## orthorhombic lanthanum yttrium vanadium oxide (La3YV4O16) (space group C222, no. 21)
PBE+U results
cell parameter a: 6.543 Å
b lattice parameter: 10.51 Å
unit cell dimension c: 10.57 Å

## tetragonal lanthanum scandium oxide (LaScO3) (space group I4/mcm, no. 140), at p = 5 GPa
PBEsol results
cell parameter a: 5.586 Å
unit cell dimension c: 8.058 Å
crystallographic density D_x: 6.124 g/cc
mean nearest-neighbour (NN) spacing: 2.119 Å
shortest La–X distance (X in the first shell): 2.448 Å
longest La–neighbour distance in the first coordination sphere: 2.448 Å
lab value: LaScO3 (perovskite, Pnma) at ambient pressure: density = 5.786 g/cm³ (from unit-cell volume)

## tetragonal Na-Mg-Au compound Na4MgAu (space group I422, no. 97)
PBEsol results
cell parameter a: 7.840 Å
unit cell dimension c: 5.401 Å
crystallographic density D_x: 3.133 g/cc
mean nearest-neighbour (NN) spacing: 3.055 Å

## rhombohedral hafnium niobium carbide (Hf3Nb2C5) (space group R-3m, no. 166), at p = 2.5 GPa
r2SCAN results
cell parameter a: 3.221 Å
unit cell dimension c: 39.52 Å
crystallographic density D_x: 10.96 g/cc
mean nearest-neighbour (NN) spacing: 2.270 Å
shortest C–X distance (X in the first shell): 2.254 Å
longest C–neighbour distance in the first coordination sphere: 2.300 Å

## rutile VO2 (space group P42/mnm)
PBEsol results
cell parameter a: 4.536 Å
unit cell dimension c: 2.803 Å
crystallographic density D_x: 4.775 g/cc
mean nearest-neighbour (NN) spacing: 1.905 Å
lab value: a = 4.55, c = 2.86 Å (R), density = 4.65 g/cm³ (C4 (rutile type))

## Ruddlesden-Popper Ba2PbO4 (space group I4/mmm, no. 139), at p = 20 GPa
PBE results
cell parameter a: 4.134 Å
unit cell dimension c: 12.91 Å
crystallographic density D_x: 8.218 g/cc
mean nearest-neighbour (NN) spacing: 2.192 Å
shortest O–X distance (X in the first shell): 2.067 Å
longest O–neighbour distance in the first coordination sphere: 2.136 Å
lab value: Ba2PbO4 (K2NiF4 type, I4/mmm) at ambient pressure: a = 4.296, c = 13.3 Å; Ba2PbO4 (tetragonal, I4/mmm) at ambient pressure: density = 7.34 g/cm³

## orthorhombic Y-Hf-Ta compound YHf2Ta (space group Pmm2, no. 25), -1.6% equibiaxial strain in (001)
PBE results
cell parameter a: 3.115 Å
b lattice parameter: 4.974 Å
unit cell dimension c: 5.855 Å
crystallographic density D_x: 11.47 g/cc
mean nearest-neighbour (NN) spacing: 3.034 Å
shortest Y–X distance (X in the first shell): 3.115 Å

## rhombohedral ScSb3Se4Te2 (space group R3m, no. 160), +1% equibiaxial strain in (0001)
PBE+D3(BJ) results
cell parameter a: 4.087 Å
unit cell dimension c: 57.07 Å
crystallographic density D_x: 5.921 g/cc
mean nearest-neighbour (NN) spacing: 2.862 Å
shortest Sb–X distance (X in the first shell): 2.795 Å
longest Sb–neighbour distance in the first coordination sphere: 3.057 Å

## monoclinic lithium tantalum niobium oxide (Li2TaNbO6) (space group C2, no. 5), -0.5% axial strain in the [010] direction
PBE results
cell parameter a: 5.107 Å
b lattice parameter: 9.674 Å
unit cell dimension c: 5.146 Å
crystallographic density D_x: 5.104 g/cc
mean nearest-neighbour (NN) spacing: 1.985 Å
shortest Nb–X distance (X in the first shell): 1.960 Å

## cubic Li-Mg-Hg compound LiMg2Hg (space group Fm-3m, no. 225)
PBE results
cell parameter a: 6.794 Å
crystallographic density D_x: 5.424 g/cc
mean nearest-neighbour (NN) spacing: 2.942 Å

## trigonal lead cadmium sulfide (PbCdS2) (space group P3m1, no. 156), at p = 4.5 GPa
PBE results
cell parameter a: 4.091 Å
unit cell dimension c: 7.689 Å
crystallographic density D_x: 5.717 g/cc
mean nearest-neighbour (NN) spacing: 2.566 Å
shortest S–X distance (X in the first shell): 2.496 Å
longest S–neighbour distance in the first coordination sphere: 2.732 Å

## tetragonal tantalum titanium carbide (TaTiC2) (space group P4/mmm, no. 123)
PBEsol results
cell parameter a: 3.101 Å
unit cell dimension c: 4.360 Å
crystallographic density D_x: 10.01 g/cc
mean nearest-neighbour (NN) spacing: 2.180 Å
shortest Ti–X distance (X in the first shell): 2.180 Å
longest Ti–neighbour distance in the first coordination sphere: 2.193 Å

## hexagonal chromium iron boride (CrFeB4) (space group P-6m2, no. 187), +1% axial strain in the [1-100] direction
PBEsol results
cell parameter a: 2.792 Å
unit cell dimension c: 6.922 Å
crystallographic density D_x: 5.409 g/cc
mean nearest-neighbour (NN) spacing: 1.867 Å
shortest Cr–X distance (X in the first shell): 2.120 Å
longest Cr–neighbour distance in the first coordination sphere: 2.135 Å

## HfWNb2Si4 (space group Pmmm), at 20 GPa
PBE results
cell parameter a: 3.500 Å
b lattice parameter: 4.476 Å
unit cell dimension c: 7.364 Å
crystallographic density D_x: 9.508 g/cc
mean nearest-neighbour (NN) spacing: 2.526 Å
mean distance d_avg of the 12 nearest atoms from the W site: 2.742 Å

## rhombohedral Sb
PBE results
cell parameter a: 4.378 Å
crystallographic density D_x: 6.333 g/cc
mean nearest-neighbour (NN) spacing: 2.951 Å
lab value: a = 4.307, c = 11.273 Å (rhombohedral, hexagonal axes), density = 6.69 g/cm³ (grey)

## hexagonal thallium selenide (TlSe) (space group P6_3/mmc, no. 194), +0.5% equibiaxial strain in (0001)
r2SCAN results
cell parameter a: 5.151 Å
unit cell dimension c: 5.826 Å
crystallographic density D_x: 7.028 g/cc
mean nearest-neighbour (NN) spacing: 2.913 Å
shortest Se–X distance (X in the first shell): 2.913 Å
longest Se–neighbour distance in the first coordination sphere: 2.974 Å
lab value: unstrained TlSe (tetragonal, I4/mcm): density = 8.2 g/cm³